DFT results

Within ωB97X-D3(BJ), gaseous RhCl3 (remark: a ground state's spin is unsure) is found to have a dipole moment of 2.44 D. gaseous CuC13H27N2O, the monomer of Cu2(C9H18N2)2(OtBu)2 (C9H18N2 has SMILES CC(C)N1[C-]=[N+](C(C)C)CC1) (from the crystal with space group P21/c, 2 formula units per primitive cell) was studied in rev-vdW-DF2, where its dipole moment equals 8.09 D. Within scalar-relativistic r2SCAN, a neutral Sb atom interacting with a neutral Ba atom in vacuum (lowest-lying state found, taken as positive with the positive pole at Ba) is found to have a dipole moment (2.4 Å apart) of 7.45 D and a dipole moment (2.6 Å apart) of 9.04 D. Within rev-vdW-DF2, gaseous W(C13H28N3)(NtBu)2Cl (C13H28N3 has SMILES CC(C)N=C([N-]C(C)C)N(C(C)C)C(C)C) (from the crystal with space group P-1, 2 formula units per primitive cell) is found to have a dipole moment of 5.01 D, a mean W-Cl bond length of 2.367 Å and a mean W-N bond length of 1.971 Å. Within PBE0-D3(BJ), gaseous [Sn(NMe2)2]2 is found to have a dipole moment of 0.25 D, a HOMO energy of -5.27 eV, a calculated HOMO-LUMO gap of 4.36 eV, a zero-point energy of 860.7 kJ/mol, a standard entropy at 298 K of 635 J/(mol K) and a harmonic wavenumber of the strongest infrared band of 2933 cm-1. Within ωB97X-D3(BJ), gaseous Rh(CH2CHCH2)2(NH2NH) is found to have a dipole moment of 2.15 D. a neutral Li atom interacting with a neutral Ar atom in vacuum (lowest-lying state found, taken as positive with the positive pole at Ar) was studied in scalar-relativistic r2SCAN, where its dipole moment (0.25 Å apart) equals 2.45 D, its dipole moment (0.3 Å apart) equals 2.04 D, its dipole moment (0.35 Å apart) equals 1.63 D, its dipole moment (0.4 Å apart) equals 1.37 D, its dipole moment (0.45 Å apart) equals 1.32 D and its dipole moment (0.5 Å apart) equals 1.47 D. gaseous GeMe3(hmds) (hmds: bis(trimethylsilyl)amido) was studied in PBE0-D3(BJ), where its dipole moment equals 0.72 D, its HOMO energy equals -6.62 eV, its calculated HOMO-LUMO gap equals 6.29 eV, its zero-point energy equals 893.6 kJ/mol, its standard entropy at 298 K equals 657 J/(mol K) and its harmonic wavenumber of the strongest infrared band equals 961 cm-1. a neutral K atom interacting with a neutral Ti atom in vacuum (lowest-lying state found, taken as positive with the positive pole at Ti) was studied in scalar-relativistic r2SCAN, where its dipole moment (1.8 Å apart) equals -2.93 D, its dipole moment (2 Å apart) equals -3.93 D, its dipole moment (2.2 Å apart) equals -4.51 D, its dipole moment (2.4 Å apart) equals -4.87 D, its dipole moment (2.6 Å apart) equals -5.12 D and its dipole moment (2.8 Å apart) equals -5.25 D. Within rev-vdW-DF2, gaseous Ru2(C5H4Me)2(CO)4 (from the crystal with space group P21/c, 2 formula units per primitive cell) is found to have a dipole moment of 0.00 D, a mean Ru-C bond length of 2.172 Å and a mean bridged Ru-Ru distance of 2.736 Å. Within ωB97X-D3(BJ), gaseous Ti(N(CH3)2)2(SiH2Cl)Cl is found to have a dipole moment of 3.44 D. gaseous GaEt3(NCMe) (NCMe: acetonitrile) was studied in PBE0-D3(BJ), where its dipole moment equals 6.54 D, its HOMO energy equals -6.07 eV, its calculated HOMO-LUMO gap equals 5.34 eV, its zero-point energy equals 631.1 kJ/mol, its standard entropy at 298 K equals 550 J/(mol K) and its harmonic wavenumber of the strongest infrared band equals 3017 cm-1.